Simulation summary

According to r2SCAN+rVV10, one calcium atom on an unsupported 1T-phase HfS₂ monolayer with one sulfur vacancy on the upper side (adatom site after deposition from below) (remark: this method missed its lab check) has a z coordinate relative to the sheet's mid-plane of -2.94 Å.
At the r2SCAN+rVV10 level, Pd single atom + V_S(top) in free-standing GaS monolayer (in its most strongly bound position) shows a z coordinate relative to the sheet's mid-plane of 0.60 Å, a Bader charge of Pd of -0.93 e, a Hirshfeld atomic spin moment, Pd of 0.00 μ_B, a M_tot of 0.0 μ_B and a nearest-neighbour Pd–Ga distance of 2.33 Å.
At the r2SCAN+rVV10 level, one Cd atom on free-standing monolayer GaS with one S vacancy in the upper face (where it lands from below) (remark: this method missed its lab check) shows a z coordinate relative to the sheet's mid-plane of -5.44 Å.
At the r2SCAN+rVV10 level, single Pb atom on free-standing monolayer 1H-MoSe₂ with a V_MoSe3 vacancy complex (one Mo and three neighbouring Se, cut from the upper face) (activated state for permeation through the membrane) shows a z coordinate relative to the sheet's mid-plane of -0.82 Å, a Bader charge of Pb of 0.45 e, a Hirshfeld atomic spin moment, Pb of 0.01 μ_B, a M_tot of 0.0 μ_B, a nearest-neighbour Pb–Se distance of 2.68 Å and a nearest-neighbour Pb–Mo distance of 2.82 Å.
According to r2SCAN+rVV10, single Cs atom on free-standing monolayer 1H-MoSe₂ with a V_MoSe3 vacancy complex (one Mo and three neighbouring Se, cut from the upper face) (activated state for permeation through the membrane) has a z coordinate relative to the sheet's mid-plane of -0.35 Å, a Bader charge of Cs of 0.66 e, a Hirshfeld atomic spin moment, Cs of 0.05 μ_B, a M_tot of 1 μ_B, a nearest-neighbour Cs–Se distance of 3.06 Å and a nearest-neighbour Cs–Mo distance of 3.23 Å.
According to r2SCAN+rVV10, Y adatom on free-standing O-doped 1H-MoTe₂ monolayer (one upper-face Te replaced by O) (in its most strongly bound position) (remark: at its deepest site the atom has taken the place of one Mo, which it pushed off) has a z coordinate relative to the sheet's mid-plane of 0.35 Å, a Bader charge of Y of 1.73 e, a Hirshfeld atomic spin moment, Y of 0.10 μ_B, a M_tot of 1 μ_B, a nearest-neighbour Y–O distance of 2.06 Å and a nearest-neighbour Y–Mo distance of 2.75 Å.
According to rev-vdW-DF2, single Ca atom on freestanding 1H-NbS₂ monolayer with one S vacancy in the top S layer (activated state for permeation through the membrane) has a z coordinate relative to the sheet's mid-plane of -0.29 Å, a Bader charge of Ca of 1.35 e, a Hirshfeld atomic spin moment, Ca of 0.00 μ_B, a M_tot of 0.0 μ_B, a nearest-neighbour Ca–S distance of 2.54 Å and a nearest-neighbour Ca–Nb distance of 3.25 Å.
According to r2SCAN+rVV10, one hafnium atom on an unsupported 1T-phase HfSe₂ monolayer with one selenium vacancy on the upper side (activated state for permeation through the membrane) has a z coordinate relative to the sheet's mid-plane of -1.30 Å, a Bader charge of Hf of 1.52 e, a nearest-neighbour Hf–Se distance of 2.52 Å, a minimum Hf-Hf distance of 3.04 Å and an E_def(sheet) of 3.38 eV.
According to r2SCAN+rVV10, one H atom on free-standing monolayer h-BN with a Stone–Wales defect (at the saddle point for crossing the sheet, with one of the relaxed defect's two inequivalent sides defined as upper) (remark: the atom heals the defect) has a signed height above the sheet's mid-plane of -0.17 Å, a Bader charge on H of -0.76 e, a site-projected magnetic moment of H inside its PAW sphere of 0.01 μ_B, a shortest distance between the guest H and the B atoms of the sheet of 1.21 Å, a maximum atomic displacement in the sheet of 0.55 Å and a sheet distortion energy ΔE_dist of 2.03 eV.
At the r2SCAN+rVV10 level, single Zn atom on free-standing monolayer 1H-WSe₂ with a V_WSe3 vacancy complex (one W and three neighbouring Se, cut from the upper face) (adatom site after deposition from below) (remark: this method missed its lab check) shows a z coordinate relative to the sheet's mid-plane of -1.16 Å.
At the r2SCAN+rVV10 level, one Se atom on free-standing monolayer h-BN with a 21.8° tilt boundary of pentagons and heptagons, with B-B bonds (the relaxed defect's two sides differ, and one is called the upper, where it lands from below) shows a signed height above the sheet's mid-plane of -2.13 Å, a Bader charge on Se of -0.71 e, a site-projected magnetic moment of Se inside its PAW sphere of 0.00 μ_B, a shortest distance between the guest Se and the B atoms of the sheet of 1.99 Å, a maximum atomic displacement in the sheet of 1.60 Å and a net spin magnetisation of 0.00 μ_B.